When a suspended (100)-oriented film, 1.14 nm in thickness, of Rh in Fm3̄m, no. 225 (6 atomic layers thick, top surface covered by an ordered fluorine overlayer at 6.9 atoms nm⁻², T = 300 K, current ∥ [011]) is calculated with PBEsol on rescaled r²SCAN geometries (remark: not checked against measurements), the ballistic electrical conductance per unit width with a rigid -0.2 eV shift of the Fermi level is 21.1 G₀/nm, the ballistic electrical conductance per unit width with a rigid -0.1 eV shift of the Fermi level is 20.1 G₀/nm, the ballistic electrical conductance per unit width with a rigid +0.1 eV shift of the Fermi level is 18.1 G₀/nm and the ballistic electrical conductance per unit width with a rigid +0.2 eV shift of the Fermi level is 18.3 G₀/nm. We ran PBEsol on rescaled r²SCAN geometries on a suspended (0001)-oriented film, 1.75 nm in thickness, of MoP in P6̄m2, no. 187 (conduction along [11̄00] at 300 K, ordered array of 5.5 oxygen adatoms per nm² on the upper face of 11 atomic layers ending in molybdenum on both sides) (remark: not checked against measurements) and found that its ballistic conductance per unit width is 12.6 G₀/nm, its Sharvin conductance per unit area is 0.562 ×10¹⁵ S/m², its (G_bal/A)/(G_bal/A)_bulk is 0.907, its ratio of electrical conductivity to that of the bulk for a common constant relaxation time is 0.572 and its ballistic conductance ratio G/G_clean (same crystallographic direction) is 0.889. When a suspended (110)-oriented film, 0.71 nm in thickness, of Al in Fm3̄m, no. 225 (5-monolayer film, J ∥ [11̄0], 300 K) is calculated with r2SCAN meta-GGA (remark: not checked against measurements), the ballistic electrical conductance per unit width with a rigid -0.2 eV shift of the Fermi level is 11.2 G₀/nm, the ballistic electrical conductance per unit width with a rigid -0.1 eV shift of the Fermi level is 11.8 G₀/nm, the ballistic electrical conductance per unit width with a rigid +0.1 eV shift of the Fermi level is 12.7 G₀/nm and the ballistic electrical conductance per unit width with a rigid +0.2 eV shift of the Fermi level is 13.5 G₀/nm. When a suspended (100)-oriented film, 0.71 nm in thickness, of CoSi₂ in Fm3̄m, no. 225 (5-atomic-layer slab, Si termination on both surfaces, 300 K, current ∥ [011]) is calculated with PBEsol on rescaled r²SCAN geometries (remark: not checked against measurements), the ballistic electrical conductance per unit width with a rigid -0.2 eV shift of the Fermi level is 8.07 G₀/nm, the ballistic electrical conductance per unit width with a rigid -0.1 eV shift of the Fermi level is 7.37 G₀/nm, the ballistic electrical conductance per unit width with a rigid +0.1 eV shift of the Fermi level is 6.46 G₀/nm and the ballistic electrical conductance per unit width with a rigid +0.2 eV shift of the Fermi level is 6.80 G₀/nm. When a suspended (110)-oriented film, 1.48 nm in thickness, of RuAl in Pm3̄m, no. 221 (7-monolayer film, J ∥ [001], 300 K) is calculated with r2SCAN meta-GGA (remark: not checked against measurements; magnetic here, unlike the bulk, perhaps spuriously; functionals differ widely on its moments), the ballistic conductance per unit width is 21.0 G₀/nm, the Sharvin conductance per unit area is 1.10 ×10¹⁵ S/m², the (G_bal/A)/(G_bal/A)_bulk is 0.869, the ratio of electrical conductivity to that of the bulk for a common constant relaxation time is 0.722 and the majority-spin fraction of the ballistic conductance is 51 %. We ran PBEsol + non-self-consistent spin-orbit coupling on rescaled r²SCAN geometries on a suspended (110)-oriented film, 0.91 nm in thickness, of MoSi₂ in I4/mmm, no. 139 (4-monolayer film, J ∥ [11̄1̄], 300 K) (remark: not checked against measurements) and found that its ballistic conductance per unit width is 4.71 G₀/nm, its Sharvin conductance per unit area is 0.404 ×10¹⁵ S/m², its (G_bal/A)/(G_bal/A)_bulk is 2.61 and its ratio of electrical conductivity to that of the bulk for a common constant relaxation time is 1.77. We ran r2SCAN meta-GGA on a free-standing 1.17 nm thick (110) film of Ta in Im-3m (5 atomic layers, with 6.5 Cl atoms/nm² adsorbed in an ordered layer on the top face, 300 K, current along [001]) (remark: not checked against measurements) and found that its ballistic electrical conductance per unit width with a rigid -0.2 eV shift of the Fermi level is 22.6 G₀/nm, its ballistic electrical conductance per unit width with a rigid -0.1 eV shift of the Fermi level is 21.4 G₀/nm, its ballistic electrical conductance per unit width with a rigid +0.1 eV shift of the Fermi level is 20.0 G₀/nm and its ballistic electrical conductance per unit width with a rigid +0.2 eV shift of the Fermi level is 19.5 G₀/nm. When a free-standing 2.23 nm thick (110) film of Mo in Im-3m (10 atomic layers, 300 K, current along [001]) is calculated with PBEsol + non-self-consistent spin-orbit coupling on rescaled r²SCAN geometries (remark: not checked against measurements), the ballistic electrical conductance per unit width with a rigid -0.2 eV shift of the Fermi level is 37.6 G₀/nm, the ballistic electrical conductance per unit width with a rigid -0.1 eV shift of the Fermi level is 37.5 G₀/nm, the ballistic electrical conductance per unit width with a rigid +0.1 eV shift of the Fermi level is 38.8 G₀/nm and the ballistic electrical conductance per unit width with a rigid +0.2 eV shift of the Fermi level is 41.7 G₀/nm. We ran PBEsol on rescaled r²SCAN geometries on a suspended (111)-oriented film, 1.86 nm in thickness, of Cu in Fm3̄m, no. 225 (9 atomic layers thick, top surface covered by an ordered fluorine overlayer at 9 atoms nm⁻², T = 300 K, current ∥ [12̄1]) (remark: not checked against measurements) and found that its ballistic conductance per unit width is 23.8 G₀/nm, its Sharvin conductance per unit area is 0.995 ×10¹⁵ S/m², its (G_bal/A)/(G_bal/A)_bulk is 0.875, its ratio of electrical conductivity to that of the bulk for a common constant relaxation time is 0.735 and its ballistic conductance ratio G/G_clean (same crystallographic direction) is 0.896. We ran r²SCAN on rescaled PBEsol geometries on a suspended (111)-oriented film, 1.2 nm in thickness, of Co in Fm3̄m, no. 225 (6-monolayer film, J ∥ [101̄], 300 K) (remark: not checked against measurements) and found that its ballistic electrical conductance per unit width with a rigid -0.2 eV shift of the Fermi level is 18.5 G₀/nm, its ballistic electrical conductance per unit width with a rigid -0.1 eV shift of the Fermi level is 19.0 G₀/nm, its ballistic electrical conductance per unit width with a rigid +0.1 eV shift of the Fermi level is 18.6 G₀/nm and its ballistic electrical conductance per unit width with a rigid +0.2 eV shift of the Fermi level is 18.3 G₀/nm. When a suspended (111)-oriented film, 4.07 nm in thickness, of Pt in Fm3̄m, no. 225 (18-monolayer film, J ∥ [101̄], 300 K) is calculated with RPBE on rescaled PBEsol geometries (remark: not checked against measurements), the ballistic conductance per unit width is 93.8 G₀/nm, the Sharvin conductance per unit area is 1.75 ×10¹⁵ S/m², the (G_bal/A)/(G_bal/A)_bulk is 0.872 and the ratio of electrical conductivity to that of the bulk for a common constant relaxation time is 0.714. When a free-standing 1.09 nm thick (110) film of Ir in Fm-3m (8 atomic layers, with 9.5 N atoms/nm² adsorbed in an ordered layer on the top face, 300 K, current along [001]) is calculated with PBEsol + non-self-consistent spin-orbit coupling on rescaled r²SCAN geometries (remark: not checked against measurements), the ballistic conductance per unit width is 11.6 G₀/nm, the Sharvin conductance per unit area is 0.831 ×10¹⁵ S/m², the (G_bal/A)/(G_bal/A)_bulk is 0.427 and the ratio of electrical conductivity to that of the bulk for a common constant relaxation time is 0.168.